First-principles data

tetragonal Ag2CuTaSe4 [P-42m]
functional: PBE
electron mass in the lightest direction: 0.66 mₑ
electron mass in the heaviest direction: 0.72 mₑ
density-of-states mass of the electrons: 0.62 mₑ
electrons' distance to the next band at their edge: 0.45 eV
electrons' least distance to the next band, among the states near their edge: 0.36 eV
hole mass in the lightest direction: 0.69 mₑ